Relaxed structures from a DFT study of the reaction N-H* + AlMe2(OiPr) → N-AlMe(OiPr)* + CH4 (first ligand exchange) on TiN(111), with a full layer of NH in the places of the next N

They can include metastable forms and reference structures, such as a clean host or a free molecule. Learned potentials proposed many of the starting structures, and made any amorphous part.

A slab (AlC5H25N48O13Ti48), relaxed in r2SCAN+rVV10 with the first 48 atoms held:
140
Lattice="10.3475 0 0 -5.1737 8.9612 0 0 0 27.5" pbc="T T F"
O 1.725 0 6
O 6.898 0 6
O -0.862 1.494 6
O 4.311 1.494 6
O 1.725 2.987 6
O 6.898 2.987 6
O -0.862 4.481 6
O 4.311 4.481 6
O -3.449 5.974 6
O 1.725 5.974 6
O -0.862 7.468 6
O 4.312 7.468 6
Ti 3.449 0 6.95
Ti 8.623 0 6.95
Ti 0.862 1.494 6.95
Ti 6.036 1.494 6.95
Ti -1.725 2.987 6.95
Ti 3.449 2.987 6.95
Ti 0.862 4.481 6.95
Ti 6.036 4.481 6.95
Ti -1.725 5.974 6.95
Ti 3.449 5.974 6.95
Ti -4.311 7.468 6.95
Ti 0.862 7.468 6.95
N 0 0 8.169
N 5.174 0 8.169
N 2.587 1.494 8.169
N 7.761 1.494 8.169
N 0 2.987 8.169
N 5.174 2.987 8.169
N -2.587 4.481 8.169
N 2.587 4.481 8.169
N 0 5.974 8.169
N 5.174 5.974 8.169
N -2.587 7.468 8.169
N 2.587 7.468 8.169
Ti 1.725 0 9.389
Ti 6.898 0 9.389
Ti -0.862 1.494 9.389
Ti 4.311 1.494 9.389
Ti 1.725 2.987 9.389
Ti 6.898 2.987 9.389
Ti -0.862 4.481 9.389
Ti 4.311 4.481 9.389
Ti -3.449 5.974 9.389
Ti 1.725 5.974 9.389
Ti -0.862 7.468 9.389
Ti 4.312 7.468 9.389
N 8.622 0 10.611
N 0.863 1.492 10.609
N 6.034 1.496 10.61
N 3.449 2.986 10.609
N 8.62 2.988 10.607
N 0.859 4.477 10.611
N 6.034 4.484 10.613
N -1.722 5.976 10.612
N 3.45 5.975 10.611
N -4.307 7.468 10.61
N 0.864 7.466 10.611
N -1.72 8.96 10.614
Ti 2.587 1.494 11.828
Ti 7.757 1.497 11.832
Ti -0.012 2.975 11.833
Ti 5.168 2.991 11.832
Ti -2.585 4.482 11.828
Ti 2.588 4.482 11.829
Ti 0.004 5.98 11.836
Ti 5.173 5.986 11.838
Ti -2.587 7.465 11.837
Ti 2.587 7.468 11.833
Ti -5.169 8.956 11.829
Ti 0.014 8.955 11.841
N 4.308 1.496 13.048
N 9.48 1.494 13.047
N 1.724 2.98 13.043
N 6.899 2.99 13.049
N -0.864 4.482 13.048
N 4.309 4.479 13.049
N -3.447 5.977 13.055
N 1.727 5.983 13.051
N -0.842 7.467 13.065
N 4.305 7.464 13.055
N -3.452 8.958 13.052
N 1.721 8.959 13.052
Ti 8.617 0.045 14.219
Ti 3.452 0.001 14.283
Ti 0.854 1.49 14.286
Ti 6.037 1.502 14.284
Ti -1.73 2.994 14.299
Ti 3.439 2.992 14.314
Ti 0.864 4.471 14.259
Ti 6.036 4.491 14.279
Ti 3.443 5.937 14.276
Ti -1.715 5.979 14.298
Ti 0.875 7.471 14.324
Ti 6.031 7.47 14.298
N 5.169 0.014 15.329
N -0.004 2.988 15.347
N 5.175 2.989 15.35
N 2.585 4.453 15.315
N 2.58 1.487 15.355
N 7.756 1.498 15.352
N -2.586 4.486 15.358
N 0.008 5.968 15.354
N 5.169 5.977 15.355
N -2.588 7.472 15.355
N 5.156 8.955 15.357
N 2.588 7.414 15.557
H 3.496 7.776 15.902
H 2.431 4.676 16.321
H 0.024 8.953 16.343
H 0.021 0.061 16.37
H 2.586 1.484 16.37
H 7.771 1.452 16.366
H 0.029 3.039 16.36
H 5.188 2.998 16.365
H 7.749 4.487 16.373
H 0.063 5.852 16.364
H 5.135 5.939 16.37
H -2.585 7.479 16.37
Al 2.18 7.227 17.487
O 1.964 5.487 17.737
H -0.379 7.781 17.942
H 4.79 7.491 17.993
H 1.35 2.929 18.135
H 3.779 3.57 18.073
H 9.11 0.049 18.26
H 5.774 0.264 18.25
C 3.843 7.919 18.348
C 0.601 8.129 18.288
H 0.167 3.991 18.927
C 3.622 4.222 18.938
C 2.191 4.747 18.917
H 4.332 5.05 18.883
C 1.187 3.605 18.982
H 3.805 7.716 19.425
H 0.644 7.879 19.357
H 3.826 3.648 19.845
H 2.041 5.393 19.797
H 1.293 3.027 19.902

A slab (AlC5H25N48O13Ti48), relaxed in r2SCAN+rVV10 with the first 48 atoms held:
140
Lattice="10.3475 0 0 -5.1737 8.9612 0 0 0 27.5" pbc="T T F"
O 1.725 0 6
O 6.898 0 6
O -0.862 1.494 6
O 4.311 1.494 6
O 1.725 2.987 6
O 6.898 2.987 6
O -0.862 4.481 6
O 4.311 4.481 6
O -3.449 5.974 6
O 1.725 5.974 6
O -0.862 7.468 6
O 4.312 7.468 6
Ti 3.449 0 6.95
Ti 8.623 0 6.95
Ti 0.862 1.494 6.95
Ti 6.036 1.494 6.95
Ti -1.725 2.987 6.95
Ti 3.449 2.987 6.95
Ti 0.862 4.481 6.95
Ti 6.036 4.481 6.95
Ti -1.725 5.974 6.95
Ti 3.449 5.974 6.95
Ti -4.311 7.468 6.95
Ti 0.862 7.468 6.95
N 0 0 8.169
N 5.174 0 8.169
N 2.587 1.494 8.169
N 7.761 1.494 8.169
N 0 2.987 8.169
N 5.174 2.987 8.169
N -2.587 4.481 8.169
N 2.587 4.481 8.169
N 0 5.974 8.169
N 5.174 5.974 8.169
N -2.587 7.468 8.169
N 2.587 7.468 8.169
Ti 1.725 0 9.389
Ti 6.898 0 9.389
Ti -0.862 1.494 9.389
Ti 4.311 1.494 9.389
Ti 1.725 2.987 9.389
Ti 6.898 2.987 9.389
Ti -0.862 4.481 9.389
Ti 4.311 4.481 9.389
Ti -3.449 5.974 9.389
Ti 1.725 5.974 9.389
Ti -0.862 7.468 9.389
Ti 4.312 7.468 9.389
N 3.453 0 10.612
N 8.621 -0.001 10.61
N 0.861 1.493 10.61
N 6.034 1.497 10.609
N 3.449 2.987 10.611
N 8.621 2.988 10.609
N 0.86 4.476 10.612
N 6.035 4.484 10.612
N -1.721 5.976 10.612
N 3.449 5.974 10.611
N -4.308 7.467 10.61
N 0.865 7.466 10.611
Ti 5.185 -0.001 11.838
Ti 2.585 1.491 11.826
Ti 7.757 1.495 11.831
Ti -0.009 2.977 11.841
Ti 5.171 2.993 11.832
Ti -2.583 4.486 11.828
Ti 2.586 4.485 11.837
Ti 0.007 5.974 11.835
Ti 5.174 5.982 11.841
Ti -2.588 7.467 11.83
Ti 2.588 7.464 11.833
Ti 5.173 8.956 11.827
N 6.896 -0.001 13.046
N 4.31 1.492 13.049
N 9.48 1.494 13.047
N 1.721 2.985 13.048
N 6.897 2.988 13.051
N -0.863 4.481 13.054
N 4.311 4.481 13.05
N -3.448 5.976 13.052
N 1.726 5.982 13.061
N -0.846 7.469 13.052
N 4.307 7.464 13.055
N -3.449 8.958 13.051
Ti 8.624 0.047 14.214
Ti 3.462 0 14.301
Ti 0.856 1.491 14.285
Ti 6.03 1.491 14.302
Ti 3.443 2.982 14.285
Ti 8.612 2.994 14.299
Ti 0.856 4.481 14.292
Ti 6.03 4.489 14.285
Ti 3.448 5.947 14.284
Ti -1.72 5.976 14.283
Ti -4.313 7.472 14.293
Ti 0.878 7.476 14.3
N 5.166 0.014 15.322
N 2.578 1.491 15.35
N 5.169 2.993 15.348
N 2.587 4.455 15.327
N 7.755 1.494 15.351
N -0.004 2.984 15.355
N -2.589 4.487 15.355
N 0.004 5.978 15.351
N 5.172 5.978 15.361
N -2.583 7.468 15.353
N 5.157 8.955 15.354
N 2.588 7.4 15.562
H 3.447 7.858 15.921
H 2.569 4.519 16.339
H 0.1 8.753 16.334
H 0.026 0.054 16.368
H 7.749 1.43 16.364
H 2.588 1.501 16.365
H 0.006 2.988 16.37
H 5.174 2.982 16.363
H -2.592 4.501 16.369
H 5.17 5.975 16.376
H -0.065 6.066 16.363
H -2.56 7.463 16.368
Al 2.175 7.196 17.487
O 0.58 7.922 17.741
H 1.322 4.711 17.942
H 8.895 0.337 18.019
H 5.047 1.475 18.22
H 4.618 7.798 18.245
H -1.934 8.677 18.156
H 3.062 4.81 18.257
C 2.122 5.376 18.287
C 3.626 8.258 18.355
H -1.637 7.074 18.86
C 0.048 8.421 18.948
H 6.587 1.132 19.034
C -1.448 8.143 18.98
C 5.511 0.951 19.063
H 1.926 5.545 19.355
H 3.445 8.306 19.436
H 0.516 7.906 19.804
H -1.902 8.475 19.916
H 5.111 1.369 19.99

A slab (AlC5H25N48O13Ti48), relaxed in r2SCAN+rVV10 with the first 48 atoms held:
140
Lattice="10.3475 0 0 -5.1737 8.9612 0 0 0 27.5" pbc="T T F"
O 1.725 0 6
O 6.898 0 6
O -0.862 1.494 6
O 4.311 1.494 6
O 1.725 2.987 6
O 6.898 2.987 6
O -0.862 4.481 6
O 4.311 4.481 6
O -3.449 5.974 6
O 1.725 5.974 6
O -0.862 7.468 6
O 4.312 7.468 6
Ti 3.449 0 6.95
Ti 8.623 0 6.95
Ti 0.862 1.494 6.95
Ti 6.036 1.494 6.95
Ti -1.725 2.987 6.95
Ti 3.449 2.987 6.95
Ti 0.862 4.481 6.95
Ti 6.036 4.481 6.95
Ti -1.725 5.974 6.95
Ti 3.449 5.974 6.95
Ti -4.311 7.468 6.95
Ti 0.862 7.468 6.95
N 0 0 8.169
N 5.174 0 8.169
N 2.587 1.494 8.169
N 7.761 1.494 8.169
N 0 2.987 8.169
N 5.174 2.987 8.169
N -2.587 4.481 8.169
N 2.587 4.481 8.169
N 0 5.974 8.169
N 5.174 5.974 8.169
N -2.587 7.468 8.169
N 2.587 7.468 8.169
Ti 1.725 0 9.389
Ti 6.898 0 9.389
Ti -0.862 1.494 9.389
Ti 4.311 1.494 9.389
Ti 1.725 2.987 9.389
Ti 6.898 2.987 9.389
Ti -0.862 4.481 9.389
Ti 4.311 4.481 9.389
Ti -3.449 5.974 9.389
Ti 1.725 5.974 9.389
Ti -0.862 7.468 9.389
Ti 4.312 7.468 9.389
N 3.453 0 10.613
N 8.62 -0.001 10.61
N 0.861 1.493 10.609
N 6.034 1.497 10.609
N 3.449 2.987 10.611
N 8.621 2.988 10.609
N 0.86 4.476 10.612
N 6.035 4.485 10.613
N -1.721 5.976 10.612
N 3.45 5.974 10.611
N -4.308 7.467 10.61
N 0.865 7.466 10.612
Ti 5.185 -0.001 11.839
Ti 2.585 1.491 11.827
Ti 7.758 1.495 11.83
Ti -0.01 2.977 11.839
Ti 5.171 2.992 11.833
Ti -2.583 4.486 11.828
Ti 2.586 4.485 11.836
Ti 0.007 5.973 11.836
Ti 5.174 5.983 11.841
Ti -2.589 7.466 11.831
Ti 2.589 7.463 11.833
Ti 5.172 8.955 11.826
N 6.897 -0.001 13.046
N 4.311 1.491 13.05
N 9.48 1.494 13.046
N 1.721 2.984 13.046
N 4.31 4.481 13.049
N -3.448 8.958 13.049
N 6.897 2.987 13.051
N -0.864 4.481 13.053
N -3.448 5.977 13.053
N 1.726 5.982 13.061
N -0.845 7.468 13.054
N 4.307 7.465 13.056
Ti 8.622 0.047 14.215
Ti 3.463 0.001 14.301
Ti 0.855 1.493 14.281
Ti 6.03 1.492 14.302
Ti 3.443 2.981 14.286
Ti 8.613 2.996 14.298
Ti 0.857 4.478 14.285
Ti 6.031 4.491 14.281
Ti 3.446 5.945 14.284
Ti -1.722 5.977 14.284
Ti -4.313 7.473 14.294
Ti 0.879 7.473 14.306
N 5.167 0.008 15.32
N 2.576 1.49 15.347
N 5.171 2.993 15.348
N 2.587 4.454 15.326
N 7.755 1.494 15.352
N -0.004 2.985 15.354
N -2.589 4.488 15.356
N 0.004 5.979 15.354
N 5.17 5.978 15.36
N -2.584 7.471 15.356
N 5.157 8.957 15.353
N 2.586 7.406 15.561
H 3.463 7.831 15.916
H 2.559 4.517 16.338
H 0.13 8.771 16.336
H 0.027 0.062 16.366
H 7.76 1.432 16.366
H 2.577 1.485 16.362
H 0.012 2.986 16.369
H 5.179 3.008 16.363
H 7.751 4.495 16.37
H -0.06 6.003 16.368
H 5.17 5.972 16.376
H -2.552 7.48 16.371
Al 2.166 7.243 17.497
H 4.4 1.369 17.666
O 0.656 8.121 17.807
H 1.196 4.775 17.871
H 8.972 0.298 18.066
H 4.672 7.731 18.135
H 2.927 4.817 18.229
C 2.003 5.41 18.252
C 3.702 8.201 18.341
H 3.448 0.125 18.491
C 4.294 0.812 18.599
C 5.563 0.023 18.894
H 6.395 0.739 19.006
H 1.784 5.558 19.317
H 4.068 1.515 19.403
H 3.595 8.184 19.433
H -0.537 7.456 20.095
C 0.26 8.198 20.19
H 1.189 7.673 20.42
H 0.025 8.857 21.028

A slab (AlC5H25N48O13Ti48), relaxed in r2SCAN+rVV10 with the first 48 atoms held:
140
Lattice="10.3475 0 0 -5.1737 8.9612 0 0 0 27.5" pbc="T T F"
O 1.725 0 6
O 6.898 0 6
O -0.862 1.494 6
O 4.312 1.494 6
O 1.725 2.987 6
O 6.898 2.987 6
O -0.862 4.481 6
O 4.312 4.481 6
O -3.449 5.974 6
O 1.725 5.974 6
O -0.862 7.468 6
O 4.312 7.468 6
Ti 3.449 0 6.95
Ti 8.623 0 6.95
Ti 0.862 1.494 6.95
Ti 6.036 1.494 6.95
Ti -1.725 2.987 6.95
Ti 3.449 2.987 6.95
Ti 0.862 4.481 6.95
Ti 6.036 4.481 6.95
Ti -1.725 5.974 6.95
Ti 3.449 5.974 6.95
Ti -4.312 7.468 6.95
Ti 0.862 7.468 6.95
N 0 0 8.17
N 5.174 0 8.17
N 2.587 1.494 8.17
N 7.761 1.494 8.17
N 0 2.987 8.17
N 5.174 2.987 8.17
N -2.587 4.481 8.17
N 2.587 4.481 8.17
N 0 5.974 8.17
N 5.174 5.974 8.17
N -2.587 7.468 8.17
N 2.587 7.468 8.17
Ti 1.725 0 9.389
Ti 6.898 0 9.389
Ti -0.862 1.494 9.389
Ti 4.312 1.494 9.389
Ti 1.725 2.987 9.389
Ti 6.898 2.987 9.389
Ti -0.862 4.481 9.389
Ti 4.312 4.481 9.389
Ti -3.449 5.974 9.389
Ti 1.725 5.974 9.389
Ti -0.862 7.468 9.389
Ti 4.312 7.468 9.389
N 3.452 -0.001 10.613
N 8.623 -0.001 10.61
N 0.861 1.491 10.612
N 6.033 1.498 10.612
N -1.725 2.989 10.61
N 3.446 2.986 10.608
N 0.86 4.479 10.611
N 6.036 4.483 10.608
N -1.72 5.976 10.614
N 3.448 5.975 10.612
N -4.307 7.468 10.611
N 0.865 7.47 10.61
Ti 2.587 1.493 11.829
Ti 7.763 1.493 11.83
Ti -0.006 2.983 11.834
Ti 5.162 3.001 11.833
Ti -2.587 4.482 11.827
Ti 2.583 4.478 11.833
Ti 0.015 5.983 11.842
Ti 5.178 5.98 11.83
Ti -2.587 7.471 11.837
Ti 2.587 7.47 11.833
Ti 0.004 8.956 11.836
Ti 5.173 8.952 11.838
N 4.309 1.492 13.047
N 1.725 2.984 13.05
N 6.898 2.993 13.043
N -0.866 4.478 13.048
N 4.306 4.481 13.047
N 9.483 1.494 13.05
N -3.451 5.977 13.053
N 1.721 5.977 13.052
N -0.841 7.469 13.066
N 4.305 7.471 13.055
N -3.446 8.958 13.055
N 1.727 8.952 13.052
Ti 3.443 5.931 14.221
Ti 8.618 0.04 14.275
Ti 0.863 1.486 14.279
Ti 6.037 1.504 14.259
Ti 3.444 2.981 14.298
Ti 8.612 2.983 14.315
Ti 0.863 4.472 14.285
Ti 6.027 4.487 14.286
Ti -1.722 5.974 14.283
Ti 0.877 7.464 14.325
Ti 6.032 7.469 14.299
Ti -1.714 8.957 14.3
N 7.759 1.522 15.316
N 5.17 2.987 15.346
N -0.004 5.96 15.329
N 5.183 0.006 15.355
N 2.589 1.488 15.358
N 0.001 2.986 15.351
N 2.582 4.476 15.35
N 7.753 4.488 15.355
N 5.156 5.981 15.357
N -2.587 7.464 15.355
N 5.169 8.959 15.356
N 2.589 7.521 15.558
H 3.501 7.166 15.902
H 7.605 1.299 16.322
H 0.023 5.983 16.343
H 10.305 0.035 16.37
H 5.241 0.125 16.365
H 2.575 1.489 16.373
H 5.201 2.936 16.359
H 0.011 2.977 16.366
H -2.59 4.489 16.37
H 2.595 4.523 16.365
H 5.197 5.917 16.37
H -2.584 7.458 16.371
Al 2.182 7.702 17.488
O 7.134 0.481 17.737
H -0.374 7.137 17.95
H 4.793 7.445 18
H 8.949 2.384 18.126
H 6.525 3.043 18.125
H 0.611 5.693 18.241
H 3.944 5.922 18.251
C 0.609 6.789 18.288
C 3.847 7.012 18.347
C 7.33 1.217 18.924
H 5.311 1.983 18.873
H 9.47 0.904 18.954
C 8.762 1.734 18.987
C 6.331 2.364 18.963
H 0.655 7.029 19.359
H 3.804 7.205 19.426
H 7.151 0.57 19.799
H 8.943 2.309 19.899
H 6.408 2.937 19.889

A slab (AlC4H21N48O13Ti48), relaxed in r2SCAN+rVV10 with the first 48 atoms held:
135
Lattice="10.3475 0 0 -5.1737 8.9612 0 0 0 27.5" pbc="T T F"
O 1.725 0 6
O 6.898 0 6
O -0.862 1.494 6
O 4.311 1.494 6
O 1.725 2.987 6
O 6.898 2.987 6
O -0.862 4.481 6
O 4.311 4.481 6
O -3.449 5.974 6
O 1.725 5.974 6
O -0.862 7.468 6
O 4.312 7.468 6
Ti 3.449 0 6.95
Ti 8.623 0 6.95
Ti 0.862 1.494 6.95
Ti 6.036 1.494 6.95
Ti -1.725 2.987 6.95
Ti 3.449 2.987 6.95
Ti 0.862 4.481 6.95
Ti 6.036 4.481 6.95
Ti -1.725 5.974 6.95
Ti 3.449 5.974 6.95
Ti -4.311 7.468 6.95
Ti 0.862 7.468 6.95
N 0 0 8.169
N 5.174 0 8.169
N 2.587 1.494 8.169
N 7.761 1.494 8.169
N 0 2.987 8.169
N 5.174 2.987 8.169
N -2.587 4.481 8.169
N 2.587 4.481 8.169
N 0 5.974 8.169
N 5.174 5.974 8.169
N -2.587 7.468 8.169
N 2.587 7.468 8.169
Ti 1.725 0 9.389
Ti 6.898 0 9.389
Ti -0.862 1.494 9.389
Ti 4.311 1.494 9.389
Ti 1.725 2.987 9.389
Ti 6.898 2.987 9.389
Ti -0.862 4.481 9.389
Ti 4.311 4.481 9.389
Ti -3.449 5.974 9.389
Ti 1.725 5.974 9.389
Ti -0.862 7.468 9.389
Ti 4.312 7.468 9.389
N 3.443 0.003 10.604
N 0.856 1.494 10.614
N 6.039 1.493 10.609
N 3.45 2.989 10.611
N 8.622 2.984 10.615
N 0.864 4.482 10.608
N 6.041 4.482 10.61
N -1.724 5.975 10.609
N 3.457 5.973 10.613
N -4.313 7.47 10.615
N 0.864 7.466 10.609
N 3.449 8.96 10.613
Ti 5.162 0.005 11.819
Ti 10.339 0.006 11.84
Ti 2.579 1.492 11.827
Ti 7.764 1.487 11.845
Ti 0.004 3.001 11.833
Ti 5.184 2.989 11.818
Ti -2.579 4.484 11.84
Ti 2.581 4.484 11.838
Ti -0.002 5.961 11.824
Ti 5.188 5.968 11.842
Ti -2.581 7.472 11.833
Ti 2.593 7.463 11.837
N 6.905 0.003 13.045
N 4.312 1.496 13.037
N 1.715 2.985 13.048
N 4.313 4.49 13.046
N 1.719 5.965 13.047
N -0.862 7.468 13.032
N 1.722 -0.001 13.052
N 9.477 1.48 13.064
N 6.899 2.99 13.053
N -0.855 4.479 13.061
N -3.434 5.976 13.059
N 4.306 7.472 13.067
Ti 3.455 2.991 14.247
Ti -1.738 5.984 14.247
Ti 0.857 7.504 14.206
Ti 3.447 0.01 14.285
Ti 0.857 1.497 14.292
Ti 6.025 1.49 14.292
Ti -1.72 2.986 14.286
Ti 0.867 4.475 14.295
Ti 6.046 4.48 14.296
Ti 3.443 5.991 14.308
Ti -4.303 7.465 14.289
Ti 3.414 8.898 14.392
N 5.154 0.025 15.305
N 2.585 1.502 15.344
N 5.172 2.992 15.348
N 2.599 4.469 15.334
N 7.753 1.496 15.358
N 0.002 2.987 15.365
N -2.567 4.491 15.36
N 5.181 5.966 15.356
N 2.546 7.446 15.382
N -2.568 7.469 15.358
N -5.17 8.958 15.368
N 0.141 6 15.54
H -0.61 5.941 16.233
H 2.646 4.323 16.335
H 0.028 8.8 16.318
H 2.625 1.499 16.358
H 7.736 1.49 16.373
H 0.003 3.01 16.38
H 5.139 2.965 16.362
H 7.733 4.476 16.375
H 5.143 5.99 16.37
H -2.545 7.507 16.373
H -5.151 8.951 16.383
Al 1.536 6.67 16.779
O 0.512 7.779 17.7
H 3.487 5.297 17.918
H 6.621 1.296 18.172
C 2.452 5.569 18.153
H 1.921 4.634 18.372
H 7.872 0.083 18.519
H 4.196 0.783 18.632
C 6.931 0.514 18.873
C 0.675 8.404 18.946
H 2.484 6.119 19.099
C 4.514 0.039 19.369
H -1.422 8.221 19.418
H 0.977 7.66 19.701
H 7.107 0.977 19.847
H 4.581 0.524 20.345

A slab (AlC4H21N48O13Ti48), relaxed in r2SCAN+rVV10 with the first 48 atoms held:
135
Lattice="10.3475 0 0 -5.1737 8.9612 0 0 0 27.5" pbc="T T F"
O 1.725 0 6
O 6.898 0 6
O -0.862 1.494 6
O 4.311 1.494 6
O 1.725 2.987 6
O 6.898 2.987 6
O -0.862 4.481 6
O 4.311 4.481 6
O -3.449 5.974 6
O 1.725 5.974 6
O -0.862 7.468 6
O 4.312 7.468 6
Ti 3.449 0 6.95
Ti 8.623 0 6.95
Ti 0.862 1.494 6.95
Ti 6.036 1.494 6.95
Ti -1.725 2.987 6.95
Ti 3.449 2.987 6.95
Ti 0.862 4.481 6.95
Ti 6.036 4.481 6.95
Ti -1.725 5.974 6.95
Ti 3.449 5.974 6.95
Ti -4.311 7.468 6.95
Ti 0.862 7.468 6.95
N 0 0 8.169
N 5.174 0 8.169
N 2.587 1.494 8.169
N 7.761 1.494 8.169
N 0 2.987 8.169
N 5.174 2.987 8.169
N -2.587 4.481 8.169
N 2.587 4.481 8.169
N 0 5.974 8.169
N 5.174 5.974 8.169
N -2.587 7.468 8.169
N 2.587 7.468 8.169
Ti 1.725 0 9.389
Ti 6.898 0 9.389
Ti -0.862 1.494 9.389
Ti 4.311 1.494 9.389
Ti 1.725 2.987 9.389
Ti 6.898 2.987 9.389
Ti -0.862 4.481 9.389
Ti 4.311 4.481 9.389
Ti -3.449 5.974 9.389
Ti 1.725 5.974 9.389
Ti -0.862 7.468 9.389
Ti 4.312 7.468 9.389
N 3.443 0.003 10.604
N 0.856 1.495 10.615
N 6.04 1.492 10.608
N 3.449 2.989 10.61
N 8.623 2.984 10.615
N 0.864 4.481 10.608
N 6.041 4.482 10.609
N -1.724 5.975 10.61
N 3.457 5.973 10.612
N -4.313 7.47 10.615
N 0.863 7.465 10.609
N 3.449 8.96 10.612
Ti 5.161 0.003 11.819
Ti 10.337 0.005 11.839
Ti 2.579 1.492 11.828
Ti 7.766 1.487 11.844
Ti 0.002 3.003 11.836
Ti 5.185 2.99 11.815
Ti -2.58 4.482 11.84
Ti 2.58 4.483 11.836
Ti -0.002 5.962 11.826
Ti 5.189 5.967 11.839
Ti -2.581 7.473 11.834
Ti 2.593 7.463 11.835
N 6.905 0.001 13.042
N 4.31 1.496 13.035
N 1.715 2.986 13.049
N 4.314 4.49 13.043
N 1.718 5.965 13.047
N -0.863 7.469 13.036
N 1.723 0.001 13.053
N 9.476 1.481 13.066
N 6.901 2.99 13.052
N -0.855 4.479 13.064
N -3.434 5.976 13.057
N 4.306 7.472 13.064
Ti 3.457 2.992 14.246
Ti -1.738 5.984 14.245
Ti 0.855 7.504 14.21
Ti 3.449 0.009 14.298
Ti 0.857 1.497 14.291
Ti 6.025 1.496 14.276
Ti -1.721 2.985 14.294
Ti 0.871 4.477 14.3
Ti 6.046 4.482 14.294
Ti 3.444 5.993 14.303
Ti -4.306 7.466 14.284
Ti 3.413 8.904 14.39
N 5.154 0.028 15.301
N 2.587 1.503 15.346
N 5.173 2.993 15.344
N 2.605 4.47 15.33
N 7.747 1.493 15.363
N 0.004 2.989 15.368
N -2.567 4.494 15.364
N 5.182 5.967 15.355
N 2.552 7.443 15.376
N -2.574 7.467 15.354
N -5.171 8.958 15.365
N 0.147 6.009 15.552
H -0.61 5.888 16.231
H 2.646 4.332 16.332
H 0.115 8.868 16.317
H 2.622 1.517 16.36
H 7.678 1.452 16.376
H 0.001 3.001 16.383
H 5.156 2.952 16.358
H 7.717 4.472 16.377
H 5.141 5.985 16.369
H -2.586 7.476 16.369
H -5.165 8.946 16.38
Al 1.552 6.705 16.791
O 0.835 8.036 17.695
H 3.352 5.248 18.028
H 1.767 4.511 18.224
C 2.288 5.475 18.164
H -1.768 8.346 18.201
H -1.29 6.673 18.562
H 4.995 1.291 18.706
C -1.218 7.711 18.903
C 0.239 8.157 18.957
H 2.2 5.93 19.155
C 5.524 0.644 19.413
H 6.57 0.95 19.44
H 0.767 7.521 19.686
H -1.699 7.781 19.881
H 5.09 0.789 20.405

A slab (AlC4H21N48O13Ti48), relaxed in r2SCAN+rVV10 with the first 48 atoms held:
135
Lattice="10.3475 0 0 -5.1737 8.9612 0 0 0 27.5" pbc="T T F"
O 1.725 0 6
O 6.898 0 6
O -0.862 1.494 6
O 4.311 1.494 6
O 1.725 2.987 6
O 6.898 2.987 6
O -0.862 4.481 6
O 4.311 4.481 6
O -3.449 5.974 6
O 1.725 5.974 6
O -0.862 7.468 6
O 4.312 7.468 6
Ti 3.449 0 6.95
Ti 8.623 0 6.95
Ti 0.862 1.494 6.95
Ti 6.036 1.494 6.95
Ti -1.725 2.987 6.95
Ti 3.449 2.987 6.95
Ti 0.862 4.481 6.95
Ti 6.036 4.481 6.95
Ti -1.725 5.974 6.95
Ti 3.449 5.974 6.95
Ti -4.311 7.468 6.95
Ti 0.862 7.468 6.95
N 0 0 8.169
N 5.174 0 8.169
N 2.587 1.494 8.169
N 7.761 1.494 8.169
N 0 2.987 8.169
N 5.174 2.987 8.169
N -2.587 4.481 8.169
N 2.587 4.481 8.169
N 0 5.974 8.169
N 5.174 5.974 8.169
N -2.587 7.468 8.169
N 2.587 7.468 8.169
Ti 1.725 0 9.389
Ti 6.898 0 9.389
Ti -0.862 1.494 9.389
Ti 4.311 1.494 9.389
Ti 1.725 2.987 9.389
Ti 6.898 2.987 9.389
Ti -0.862 4.481 9.389
Ti 4.311 4.481 9.389
Ti -3.449 5.974 9.389
Ti 1.725 5.974 9.389
Ti -0.862 7.468 9.389
Ti 4.312 7.468 9.389
N 3.45 0.002 10.608
N 8.627 0.001 10.61
N 0.862 1.494 10.61
N 6.043 1.494 10.612
N -1.726 2.991 10.615
N 3.451 2.984 10.609
N 0.858 4.483 10.605
N 6.036 4.48 10.613
N -1.73 5.976 10.614
N 3.453 5.971 10.61
N 0.863 7.47 10.61
N 6.034 7.464 10.615
Ti 0.006 0 11.842
Ti 5.169 0.003 11.832
Ti 2.582 1.485 11.825
Ti 7.775 1.49 11.837
Ti 0.007 2.991 11.837
Ti 5.177 2.986 11.838
Ti 2.578 4.48 11.823
Ti 7.754 4.488 11.841
Ti -0.006 5.974 11.826
Ti -2.586 7.484 11.832
Ti 2.597 7.467 11.816
Ti 5.177 5.967 11.851
N 6.901 0.007 13.041
N 4.306 1.487 13.041
N 1.724 2.988 13.039
N 1.724 5.977 13.035
N -0.87 7.465 13.045
N 1.733 0 13.063
N -0.848 1.496 13.057
N 6.891 2.99 13.065
N -0.867 4.481 13.051
N 4.317 4.479 13.052
N 6.889 5.962 13.067
N 4.315 7.472 13.054
Ti 3.437 3.022 14.219
Ti 8.638 -0.001 14.293
Ti 0.851 1.508 14.251
Ti 6.028 1.505 14.308
Ti -1.72 2.983 14.286
Ti 0.85 4.489 14.278
Ti -1.733 5.974 14.289
Ti 3.445 5.978 14.278
Ti -4.301 7.466 14.295
Ti 0.868 7.473 14.263
Ti -1.708 8.954 14.286
Ti 5.998 4.415 14.396
N 7.769 1.484 15.349
N 2.57 4.499 15.315
N 0 5.977 15.345
N 2.591 7.468 15.348
N 0.025 8.932 15.305
N 0.022 0.012 15.365
N 5.136 2.949 15.389
N 0.011 2.989 15.356
N 7.762 4.475 15.368
N 5.165 5.974 15.364
N -2.581 7.471 15.364
N 2.729 1.523 15.555
H 1.993 1.305 16.233
H 2.55 4.499 16.327
H -0.018 8.957 16.334
H 7.706 1.511 16.361
H -0.002 3.01 16.371
H -2.564 4.473 16.382
H 0.013 6.017 16.359
H 5.14 5.987 16.379
H -2.531 7.522 16.378
H 2.551 7.464 16.362
H 5.128 8.955 16.379
Al 4.085 2.258 16.805
O 4.674 0.89 17.742
H 3.773 4.605 17.949
C 3.447 3.578 18.147
H 2.354 3.609 18.247
H 7.313 0.665 18.258
H 6.752 2.324 18.563
H 0.621 7.672 18.722
C 6.728 1.296 18.936
C 5.293 0.785 18.998
H 3.825 3.325 19.143
C 0.073 8.291 19.44
H -0.96 7.939 19.476
H 4.742 1.39 19.735
H 7.205 1.274 19.919
H 0.523 8.156 20.425
